When the aqueous conversion of [Y(HO2)(H2O)6]²⁺ (distorted dodecahedral, singlet, ligand bound by 1 O and 1 OH, protonated at coordinated O) to [Y(HO2)(H2O)8]²⁺ (capped square antiprismatic, singlet, ligand bound by 1 O, protonated at O) (balanced by liquid water; ligand, in any protonation state: peroxide) is calculated with r2SCAN-D4/SMD//B3LYP-D4 with no outer waters (remark: not checked against measurements), the Gibbs energy change under standard-state conditions at 25 °C is 33.3 kJ/mol.
When HF-induced splitting of Si(OH)3-NHBH2 (SiBN model cluster) at its Si–N bond under aqueous conditions (3 additional explicit H₂O, etchant at 1 mol L⁻¹, associative reaction path) is calculated with ωB97M-V/C-PCM//B3LYP-D4 (remark: this method missed its lab check; ωB97M-V's Si-N barriers are far below those from measured etch rates), the effective activation Gibbs energy at 25 °C (maximum rise above the lowest preceding minimum, reactants included) is 80.3 kJ/mol and the log10 of the pseudo-first-order Eyring rate constant per bond in s⁻¹ at 25 °C and 1 mol/L etchant is -1.3.
We ran r2SCAN-D4//ωB97X-D3(BJ) on the gas-phase dissociation InHMeCl → InMeCl + H (remark: not checked against measurements) and found that its D_0 is 2.76 eV.
We ran r2SCAN on the (10-10) IDB* in CdS (P63mc, no. 186) (3% out-of-plane compression, with work against the resulting constant stress counted in the energy) and found that its excess volume per unit fault area, ΔV/A is 0.10 Å.